DFT results

1. thorium nitride bromide (ThNBr) in P4/nmm, ε_biax = -1% in the (001) plane: DFT-PBEsol (remark: doubtful: it relaxed to a cell whose proportions differ from the given one's by over 8%) energy relative to the unstrained cell 1.789 meV/atom, mean in-plane stress, positive in tension -1.379 GPa
2. ordered CdSe0.5Te0.5 in P-4m2, -2.25% strain applied along the [001] axis: DFT-PBEsol energy relative to the unstrained cell 1.166 meV/atom, uniaxial stress, positive in tension -0.511 GPa
3. orthorhombic LaGaO3 in Pnma, +1.5% shear strain between [001] and [010]: DFT-PBEsol energy relative to the unstrained cell 0.778 meV/atom, shear stress 1.415 GPa
4. GeS2 in Fdd2, +1.5% shear strain between [001] and [010]: PET-OMAD-S (machine-learned potential) energy relative to the unstrained cell 0.129 meV/atom, shear stress 0.082 GPa
5. YMoO3 in Pnma, +1.2% uniaxial strain along [001]: CHGNet 0.3.0 (machine-learned potential) (remark: not the ground state) energy relative to the unstrained cell 0.504 meV/atom, uniaxial stress, positive in tension 1.017 GPa
6. Ga2S2Te in Cc, uniaxial [100] strain of +3%, laterally clamped: DFT-PBEsol energy relative to the unstrained cell 3.584 meV/atom, uniaxial stress, positive in tension 1.425 GPa
7. RbAlPH in P6_3mc, ε_biax = +3% in the (0001) plane, all other strains zero: DFT-PBEsol energy relative to the unstrained cell 13.69 meV/atom, mean in-plane stress, positive in tension 3.217 GPa
8. NaIrTe2 in P6_3/mmc, ε_biax = +1.5% in the (0001) plane: DFT (LDA) energy relative to the unstrained cell 4.135 meV/atom, mean in-plane stress, positive in tension 1.734 GPa
9. Ag2CdZrS4 in I-42m, ε_biax = -1% in the (100) plane: DFT-PBEsol energy relative to the unstrained cell 0.444 meV/atom, mean in-plane stress, positive in tension -0.285 GPa
10. CaAlF6 in Fm-3m, +0.75% uniaxial strain along [111]: PET-MAD-S 1.6 (machine-learned potential) energy relative to the unstrained cell 0.072 meV/atom, uniaxial stress, positive in tension 0.182 GPa
11. ordered Sc0.5Al0.25Ga0.25N in C2/m, ε_biax = -1.2% in the (001) plane: DFT-PBEsol energy relative to the unstrained cell 3.777 meV/atom, mean in-plane stress, positive in tension -5.192 GPa
12. wurtzite AlAs in P63mc, -3.6% uniaxial strain along [0001]: GFN1-xTB (tight binding) energy relative to the unstrained cell 10.49 meV/atom, uniaxial stress, positive in tension -4.268 GPa
13. lithium orthoniobate (Li3NbO4) in I4/mmm, ε_biax = +0.75% in the (110) plane: DFT-r2SCAN energy relative to the unstrained cell 0.740 meV/atom, mean in-plane stress, positive in tension 1.777 GPa
14. ceria (CeO2) in Fm-3m, -1.5% biaxial strain in the (110) plane: SevenNet-l3i5 (machine-learned potential) energy relative to the unstrained cell 4.990 meV/atom, mean in-plane stress, positive in tension -3.978 GPa
15. ordered In0.5Ga0.5N in R-3m, ε_biax = -0.8% in the (10-10) plane: DFT-r2SCAN energy relative to the unstrained cell 1.791 meV/atom, mean in-plane stress, positive in tension -3.109 GPa
16. ordered Mg0.5Zn0.5O in I4_1/amd, -1.6% strain applied along the [001] axis: rigid-ion Morse (force field) energy relative to the unstrained cell 2.021 meV/atom, uniaxial stress, positive in tension -4.498 GPa
17. MoP in P-6m2, +1.5% shear strain between [0001] and [11-20]: PET-MAD-S 1.6 (machine-learned potential) energy relative to the unstrained cell 1.538 meV/atom, shear stress 2.252 GPa
18. CsBe4P3 in P4/mmm, +2% strain applied along the [100] axis: MACE-MPA-0 (machine-learned potential) energy relative to the unstrained cell 2.629 meV/atom, uniaxial stress, positive in tension 2.397 GPa
19. W in Pm-3n, +1% uniaxial strain along [110], other dimensions held: MACE-MPA-0 (machine-learned potential) energy relative to the unstrained cell 1.898 meV/atom, uniaxial stress, positive in tension 3.704 GPa
20. anatase-type zirconium dioxide, ε_biax = +2.4% in the (110) plane: DFT-PBEsol energy relative to the unstrained cell 8.205 meV/atom, mean in-plane stress, positive in tension 3.994 GPa
21. Li2O in P42/mnm, -1.5% uniaxial strain along [100]: rigid-ion Morse (force field) energy relative to the unstrained cell -0.187 meV/atom, uniaxial stress, positive in tension 0.228 GPa
22. ordered In0.5Ga0.5AlO3 in R-3, -0.5% strain applied along the [0001] axis: DFT-PBEsol energy relative to the unstrained cell 0.210 meV/atom, uniaxial stress, positive in tension -1.270 GPa
23. MoW3O12 in Pm, +1.6% biaxial strain in the (001) plane: PET-MAD-S 1.6 (machine-learned potential) energy relative to the unstrained cell 5.518 meV/atom, mean in-plane stress, positive in tension 3.952 GPa
24. Ba3PtO4 in I4/mmm, ε_biax = +1% in the (001) plane: BEEF-vdW energy relative to the unstrained cell 2.904 meV/atom, mean in-plane stress, positive in tension 2.607 GPa
25. Sn2O3 in C2/m, +2% biaxial strain in the (001) plane, other dimensions held: r2SCAN+D3(BJ) energy relative to the unstrained cell 5.727 meV/atom, mean in-plane stress, positive in tension 2.749 GPa
26. Ag2HgGeS3Te in Cm, ε_biax = +3% in the (001) plane: r2SCAN0 energy relative to the unstrained cell 7.035 meV/atom, mean in-plane stress, positive in tension 1.463 GPa
27. cubic mercury telluride in F-43m, +3% strain applied along the [111] axis: optPBE-vdW energy relative to the unstrained cell 4.336 meV/atom, uniaxial stress, positive in tension 1.279 GPa
28. LaCo3Pd2 in Cmmm, -2% strain applied along the [010] axis: MACE-MPA-0 (machine-learned potential) energy relative to the unstrained cell 2.536 meV/atom, uniaxial stress, positive in tension -2.455 GPa
29. SrLa2S2F4 in I4/mmm, ε_biax = -1% in the (001) plane: r2SCAN+rVV10 energy relative to the unstrained cell 1.787 meV/atom, mean in-plane stress, positive in tension -1.623 GPa
30. Bi2Se2IBr in Pm, +2.4% uniaxial strain along [001], other dimensions held: rVV10 energy relative to the unstrained cell 2.648 meV/atom, uniaxial stress, positive in tension 1.014 GPa
31. CdGa4Bi4Te in R3m, ε_biax = +3% in the (11-20) plane: DFT-HSE06 energy relative to the unstrained cell 15.23 meV/atom, mean in-plane stress, positive in tension 2.412 GPa
32. ordered AlP0.75As0.25 in P-4m2, -0.8% strain applied along the [100] axis: PET-OMat-S (machine-learned potential) energy relative to the unstrained cell 0.540 meV/atom, uniaxial stress, positive in tension -0.990 GPa